Simulation summary

Task: estimate the DFT-PBEsol result for a sheet of Zr2SSe2Te (remark: doubtful).
Answer: WF 5.1 eV

Task: estimate the SevenNet-l3i5 (machine-learned potential) result for monoclinic MgHfTa₂O₈ (C2, No. 5) (+0.5% uniaxial strain parallel to [001]).
Answer: volume 11 Å3/atom

When GaAs (F-43m) is measured, the transverse speed of sound is 3.35 km/s (300 K). When GaAs (zincblende, F-43m) is measured, the Debye temperature is 344 K (300 K).
Q: What does PET-OMat-S (machine-learned potential) give for wurtzite gallium(III) arsenide?
A: The transverse elastic wave velocity in the polycrystal is 2.741 km s⁻¹ and the Debye temperature Θ_D from the average sound velocity is 314.2 K.

Q: What does CHGNet 0.3.0 (machine-learned potential) give for tetragonal CoNi₂Al₃ (P4/mmm, No. 123) (+2% (001) biaxial strain)?
A: The strain energy E_s is 3.645 meV atom⁻¹ and the average of the two in-plane principal stresses (tension taken as positive) is 2.418 GPa.

Task: estimate the DFT-PBEsol result for ScPb2NbO6 (Pmm2) (-1% biaxial strain in the (010) plane).
Answer: strain energy E_s 2.225 meV atom⁻¹ and average of the two in-plane principal stresses (tension taken as positive) -2.366 GPa

Task: estimate the revTPSS result for rhombohedral SbFeO₃ (R3m, No. 160) (remark: not the ground state).
Answer: magnetic moment per atom 0.7 μB per atom

Task: estimate the LDA+U result for SrCaCo2O5 (Pmmm).
Answer: computed band-gap energy 0.0 eV

Task: estimate the DFT-r2SCAN result for orthorhombic AuAg₂Bi₂ (Cmce, No. 64) (-2.4% (100) biaxial strain) (remark: doubtful).
Answer: DOS within ~0.2 eV of E_F 0.436 states/eV per atom